Calculated properties

WC predicts that HfWTiN3 [P-3m1] (on the lattice of HfZrTiN3) has a density of states within about 0.4 eV of the Fermi level of 0.507 states/eV per atom. PBEsol predicts that CaCo2SiSb [Fmm2, no. 42] has a density of states within about 0.4 eV of the Fermi level of 0.661 states/eV per atom and a highest zone-centre vibration of the computed cell of 395.1 cm⁻¹. r²SCAN+D3(BJ) predicts that TiGaB [P-6m2, no. 187] has a density of states within about 0.4 eV of the Fermi level of 0.207 states/eV per atom. HSE06 predicts that WTa3Se4Te4 [P3m1, no. 156] has a density of states within about 0.4 eV of the Fermi level of 0.484 states/eV per atom. rVV10 gives Hf2Se2TeS [Pm, no. 6] a density of states within about 0.4 eV of the Fermi level of 0.135 states/eV per atom, a highest zone-centre vibration of the computed cell of 274.8 cm⁻¹ and an energy of mixing from HfSeTe and HfSeS in the P3m1 structure of 9.460 meV/atom. LDA gives Ga3Al2Bi5 [C2] a density of states within about 0.4 eV of the Fermi level of 0.058 states/eV per atom. PBEsol+SOC predicts that VRhPtZn [I-4m2, no. 119] has a density of states within about 0.4 eV of the Fermi level of 0.889 states/eV per atom, a largest spin moment on one atom of 0.292 μB and a largest orbital moment on one atom, in size of 0.031 μB. MS1 gives C3Si4Ge7 [R3m, no. 160] a density of states within about 0.4 eV of the Fermi level of 0.050 states/eV per atom.